Computed values

At the r2SCAN-L level, monoclinic C8 Si5 Ta3 (Pm) shows a density of states N(E) averaged over approximately EF ± 0.4 eV of 0.332 states/eV per atom.

At the DFT (r2SCAN) level, Au substituting for Zn in TaNi6Zn (P-6m2) (1 in 6) shows a density of states N(E) averaged over approximately EF ± 0.4 eV of 0.813 states/eV per atom.

At the MACE-MPA-0 (machine-learned potential) level, substitutional Hg on the Cd site (site 3 of 8) in trigonal Cd4 S1 Se3 (P3m1) (1 in every 24 substituted) shows a substitutional energy of 0.87 eV.

According to DFT (r2SCAN), neutral Se on the Cu site in monoclinic Cu1 Mn1 Na1 Se2 (Cm) (30-site supercell) has a total spin magnetic moment of the cell of 1.001 μ_B and a maximum site-projected spin moment of 4.186 μ_B.

At the DFT (r2SCAN) level, monoclinic In4 Pd11 Si1 (Cm) (close dopant pair) shows a minimum Si–Si separation of 3.402 Å.

According to DFT (LDA), substitutional S on the O site (4-fold site) in tetragonal O8 Si1 Zr3 (I-42m) (1 in every 32 substituted) has a theoretical widest gap in the density of states around EF of 3.102 eV and a theoretical HOMO-LUMO energy gap ΔEHL of 3.102 eV.

At the DFT (r2SCAN) level, the (11-20) surface plane of trigonal Be2 Li1 Na1 P2 (P-3m1) (d_slab = 9.1 Å) shows an IP of 4.66 eV.

At the hybrid DFT (HSE06) level, the (1 1 0) surface plane of monoclinic Mo4 Nb3 W4 (C2/m) (d_slab = 8.9 Å) (remark: doubtful: it includes the strain energy of another functional's geometry) shows a surface energy per unit area of 3.38 J/m2.

At the HSE12s level, the (010) surface of Ca3Pd2Sn3 (C2/m) (9.2 Å film) shows a density of states N(E) averaged over approximately EF ± 0.2 eV of 0.426 states/eV per atom.

At the hybrid DFT (HSE06) level, HfTaSi (P4/nmm) (remark: doubtful: it includes the strain energy of another functional's geometry) shows a ΔHf of -0.74 eV per atom.

According to DFT (r2SCAN), the (11-20) surface plane of trigonal Ag1 Se2 Y1 (P-3m1) (d_slab = 16.1 Å) has an electron affinity (EA) of 3.62 eV.

According to hybrid DFT (HSE06), monoclinic Ge1 Si1 Sn2 (P21/m) has a theoretical minimum vertical band gap of 0.571 eV.

According to HISS, the (110) surface of Hf3Zr2C5 (I4/mmm) (6.9 Å film) has a work function φ of 3.84 eV.

At the TASK level, monoclinic Mo2 S1 Se5 W1 (Cm) (remark: doubtful) shows an average electron effective mass of 0.63 m₀.

At the PET-MAD-S 1.6 (machine-learned potential) level, tetragonal Mo5 V3 (P4/mmm) shows a bulk elastic modulus of 184 GPa.

At the rVV10 level, a sheet of ZrTeS4 (C2/m) (1 layer) shows a theoretical minimum vertical band gap of 1.307 eV.